{"formula": "In2SeS", "sg": "R3m", "case": "Cl substituting for S (site 2 of 2), 1 in 8", "xc": "DFT (LDA)", "remark": "doubtful: the moment doesn't fit the electron count, so bands are partly filled on this k-mesh", "net spin moment of the cell [μB]": 0.555, "largest spin moment on one atom [μB]": 0.084}
{"formula": "monoclinic SnHfS2Se2", "sg": "Pm, No. 6", "case": "free-standing 2D crystal, 1 layer", "xc": "DFT-HSE06", "calculated smallest direct gap [eV]": 1.112}
{"formula": "monoclinic V2CoO6", "sg": "C2/m, No. 12", "case": "neutral oxygen monovacancy (v_O) (site 2 of 3), 27-atom cell", "xc": "DFT-PBEsol", "largest shift of a host atom [Å]": 0.561}
{"formula": "beta-cristobalite SiO2", "sg": "I-42d, No. 122", "case": "fluorine incorporated on the oxygen sublattice (F_O), 1 in 16", "xc": "DFT-r2SCAN", "lattice constant a [Å]": 4.999, "lattice constant c [Å]": 7.525, "mean distance from the doped site to its 2 nearest neighbours [Å]": 1.877, "change in volume per atom [%]": 4.286}
{"formula": "(10-10) hcp Ag surface", "sg": "P63/mmc, No. 194", "case": "14.9 Å film", "xc": "EAM (force field)", "surface energy [J/m2]": 0.66, "experimental value": "Ag (Fm-3m): mean surface energy 1.14 J/m² (crystal-vapor)"}
{"formula": "rhombohedral Al3Ga4P7", "sg": "R3m, No. 160", "case": "silicon incorporated on the gallium sublattice (Si_Ga) (site 1 of 4), 8.33% Si", "xc": "DFT-PBE", "calculated widest gap near the Fermi level [eV]": 1.211, "calculated gap between filled and empty levels [eV]": 0.000}
{"formula": "trigonal PtCs2C2", "sg": "P-3m1, No. 164", "case": "gold incorporated on the platinum sublattice (Au_Pt), 1 in 6", "xc": "DFT-HSE06", "remark": "doubtful", "net spin moment of the cell [μB]": 0.998}
{"formula": "monoclinic Sn3Ge2SiN8", "sg": "Pm, No. 6", "case": "vanadium incorporated on the tin sublattice (site 1 of 3), 16.7% V", "xc": "DFT-r2SCAN", "net spin moment of the cell [μB]": 1, "largest spin moment on one atom [μB]": 0.954}
{"formula": "α-MgCl2", "sg": "R-3m, No. 166", "case": "under +2% of biaxial strain in the (0001) plane", "xc": "PBE+D3(BJ)", "lattice constant a [Å]": 3.689, "lattice constant c [Å]": 17.34, "experimental value": "unstrained MgCl2 (R-3m): a = 3.632, c = 17.795 Å"}
{"formula": "(11-20) trigonal Si3GeSn2 surface", "sg": "P3m1, No. 156", "case": "4.2 Å film, hydrogen-capped", "xc": "DFT-PBE", "distance between the film's outermost nuclei other than H [Å]": 2.191, "shortest distance between two atoms other than H [Å]": 2.350}
{"formula": "orthorhombic Zr2LaNaO6", "sg": "Imm2, No. 44", "xc": "DFT-PBEsol", "volume [Å³/atom]": 13.4}
{"formula": "TiNbO4", "sg": "Pnc2", "case": "(010) surface, 9.3 Å film", "xc": "MACE-MPA-0 (machine-learned potential)", "surface energy [J/m2]": 0.94}
{"formula": "(111) cubic BiMg3 surface", "sg": "Pm-3m, No. 221", "case": "10.5 Å film", "xc": "PET-MAD-S 1.6 (machine-learned potential)", "surface energy [J/m2]": 0.48}
{"formula": "BaSrAlNbO6", "sg": "I4/mmm", "xc": "DFT-r2SCAN", "remark": "doubtful", "hole mass (harmonic mean over directions) [m_e]": 1.454}
{"formula": "(10-10) trigonal MoTaN2 surface", "sg": "P-3m1, No. 164", "case": "5.0 Å film", "xc": "DFT-PBE", "work function [eV]": 4.56}
{"formula": "(11-20) rhombohedral NbSiC2 surface", "sg": "R3m, No. 160", "case": "8.0 Å film", "xc": "r2SCAN+rVV10", "work function [eV]": 4.07}
{"formula": "ZnO", "sg": "F-43m", "case": "(110) surface, 8.0 Å film", "xc": "DFT (LDA)", "surface energy [J/m2]": 1.24}
{"formula": "monoclinic TaHfSe4", "sg": "C2/m, No. 12", "xc": "PBE+D3(BJ)", "mean spacing of the layers [Å]": 6.094}
{"formula": "orthorhombic ZrHfCN", "sg": "Pmn21, No. 31", "xc": "DFT-PBE", "energy of formation [eV/atom]": -1.20}
{"formula": "Y2TaNbO8", "sg": "P1", "xc": "r2SCAN+D3(BJ)-ATM", "mean electron mass [m_e]": 1.56}
{"formula": "monoclinic SnNbS2Se2", "sg": "Pm, No. 6", "case": "free-standing 2D crystal, 2 layers", "xc": "rev-vdW-DF2", "remark": "doubtful", "work function [eV]": 5.56}
{"formula": "(11-20) CuPt-ordered GaInSb2 surface", "case": "9.1 Å film", "xc": "DFT-PBE", "electron affinity [eV]": 3.95}
{"formula": "tetragonal Nb2ScLaO8", "sg": "I-4, No. 82", "xc": "DFT-PBEsol", "calculated band gap [eV]": 3.42}
{"formula": "monoclinic Zn3CdO4", "sg": "Pm, No. 6", "xc": "DFT-r2SCAN", "volume [Å³/atom]": 12.8}
{"formula": "monoclinic GaInSe2", "sg": "Pm, No. 6", "case": "free-standing 2D crystal, 2 layers", "xc": "PBE+D3(BJ)", "cleavage energy [J/m2]": 0.32}
{"formula": "orthorhombic V2WNbO8", "sg": "Cmm2, No. 35", "case": "neutral tungsten-on-vanadium antisite defect (W_V) (site 1 of 2), 24-atom cell", "xc": "DFT-PBEsol", "density of states within about 0.4 eV of the Fermi level [states/eV per atom]": 0.406, "spin polarisation near the Fermi level [%]": 7.91, "net spin moment of the cell [μB]": 3.694, "largest spin moment on one atom [μB]": 1.497}
{"formula": "(11-20) rhombohedral BiAl4As2Sb surface", "sg": "R3m, No. 160", "case": "10.7 Å film", "xc": "DFT-PBE", "ionization energy [eV]": 4.69}
{"formula": "(010) orthorhombic Ga2Zr surface", "sg": "Cmmm, No. 65", "case": "13.0 Å film", "xc": "vdW-DF-C09", "density of states within about 0.2 eV of the Fermi level [states/eV per atom]": 0.353}
{"formula": "monoclinic Ga8PAs7", "sg": "Cm, No. 8", "xc": "DFT-r2SCAN", "volume [Å³/atom]": 22.6}
{"formula": "monoclinic ZnHgSeSO8", "sg": "Pm, No. 6", "xc": "HSE06@PBE", "calculated widest gap near the Fermi level [eV]": 3.580, "calculated gap between filled and empty levels [eV]": 3.580}
{"formula": "tetragonal TiScN2", "sg": "P4/mmm, No. 123", "xc": "DFT-PBE", "remark": "doubtful: it includes the strain energy of another functional's geometry", "energy of mixing from TiN and ScN in the Fm-3m structure [meV/atom]": 25.42}
{"formula": "monoclinic GeP", "sg": "C2/m, No. 12", "case": "free-standing 2D crystal, 1 layer", "xc": "PBE+D3", "remark": "doubtful: it includes the strain energy of another functional's geometry", "energy of formation [eV/atom]": 0.05}